First-principles data

compound; space group; system; method; remark; result
loss of one H atom from adsorbed C2H2 to the surface, forming CHC* and H*, on Al-terminated NiAl(100); -; -; rev-vdW-DF2; not checked against measurements; reaction energy at infinite separation of the adsorbed species 0.50 eV
ZrSiO4; I41/amd; Ga migration by the interstitial mechanism, path: the lowest for long-range travel along one line, charge +3; HSE06; not checked against measurements; "lowest principal component of the activation elastic dipole tensor, transition state minus the orientation average of the ground state (positive if the crystal expands) 0.2 eV; ΔP2 (ΔP1 ≤ ΔP2 ≤ ΔP3), principal values of the saddle-point elastic dipole minus the orientation-averaged ground-state dipole, positive = expansive 2.8 eV; highest principal value of the activation elastic dipole tensor (saddle point minus orientation-averaged ground state, positive for expansion) 3.4 eV"
CH3OH* → CH3O* + H* on Cp-precovered Rh(211) (1.7 Cp/nm²); -; 1.78 nm² cell; rev-vdW-DF2; "not checked against measurements; the search may have missed a lower arrangement of the layer"; reaction energy at infinite separation of the adsorbed species -0.61 eV
cubic ScAl; #221; Ga diffusing by the vacancy mechanism, starting from Ga on Sc's site and a vacancy of Sc, whose lowest pair has Ga moved to Al's site; r²SCAN; "not checked against measurements; the whole cell distorts, so it may depend on the cell's size; an upper bound; activation energies built on it missed their lab check"; "migration barrier in all three dimensions 1.36 eV; maximum saddle-point energy of the dopant-moving jumps, with the lowest dopant–vacancy pair as zero 1.13 eV"
a-Ta3N5; -; one He atom, at one cell's bottleneck, in a ring of 4 Ta and 4 N atoms, centred 1.66 Å from the nearest atom of the undisturbed glass, closest contact He to N 1.94 Å; r2SCAN on r2SCAN+rVV10 geometries; "not checked against measurements; a learned potential made the glass; counted from a lower form of the glass"; activation energy for diffusion, from the most stable site to the top of the easiest path through the glass 1.64 eV
Si-I; -; In-Te pair (In_Si–Te_Si), charge 0, spin 1/2, about C3v symmetry, nucleus: Si with 4 Si at 2.35 to 2.36 Å, 5.75 Å from the atom with the most spin, mean of 3 alike; PBEsol on HSE06 geometries; the cell is far too small for this state; Voronoi spin population of the atom 0.004 electrons
Cl_O in amorphous In-Ga-Zn-O (In:Ga:Zn = 3:2:1); -; at an O site originally bonded to Zn at 2.01 Å, In at 2.04 Å, In at 2.10 Å; HISS; "a learned potential made the glass; not checked against measurements; one site in one model"; Fermi level, counted upwards from the conduction band minimum, at which the ion takes two electrons and parts into a neutral O vacancy and a distant ion (charge +1) 0.24 eV
outward diffusion of O at the Si-terminated C49-TiSi2(021) surface; -; axes a < c < b, the most weakly bound atom of an adsorbed layer of 4.9 O atoms/nm² (4 per cell), with the others left on the surface, from its most stable site up to 2.37 Å deep to that on the surface; rev-vdW-DF2 + harmonic transition-state theory; "not checked against measurements; the real surface would probably be partly covered by its own adatoms"; "log₁₀ k (T = 200 °C, k in s⁻¹) 10.6; log₁₀ k (T = 300 °C, k in s⁻¹) 11.0; log₁₀ k (T = 400 °C, k in s⁻¹) 11.3"
clean wurtzite ZnO(10-10); -; "surface O atom (bonded to 2 Zn, and to W of the adsorbate; 0.3 Å above the adsorbate-free surface's top heavy atom) beside the adsorbed product of the step WF6 → WF5* + F*, coverage 0.75 per nm²"; r2SCAN on r2SCAN+rVV10 geometries; the product may have lower forms; O Bader charge (ground state) -1.09 e
amorphous Ga-Zn mixed oxide with a molar Ga-to-Zn ratio of 5:1; -; "Ga atom (bonded to 4 O; 3.65 Å from the defect) at an O vacancy (charge 0; the missing O was bonded to 2 Ga and 1 Zn; nearest metals Ga at 1.2 Å, Ga at 1.6 Å, Zn at 2.5 Å, Ga at 3.1 Å and Ga at 3.3 Å)"; r²SCAN; "such values missed their lab check; a learned potential made the glass"; "⁷¹Ga NMR quadrupolar coupling parameter C_Q -22.3 MHz; quadrupolar asymmetry 0.69"
trigonal Ta2C; #164; Nb in solid solution, rich limits set by the pure elements or spontaneous vacancies, ignoring other compounds; optB86b-vdW on r2SCAN geometries; "not checked against measurements; a lower, disordered structure isn't counted; this route is in doubt"; "Q_int (equilibrium, Ta-rich, from the most stable site) 10.45 eV; Q_int (equilibrium, C-rich, from the most stable site) 11.45 eV"
atomic I adsorbed on Ni-terminated δ-Ni2Si(100) (axes b < a < c) precovered with 22.9 Ni per nm²; -; 1.05 nm² cell; RPBE//rev-vdW-DF2; the same calculation in rev-vdW-DF2 missed its lab check on clean surfaces; "adsorption energy (negative values indicate binding) -2.58 eV; change in adsorbate binding energy from the clean surface (positive = weakened, negative = strengthened) -0.04 eV"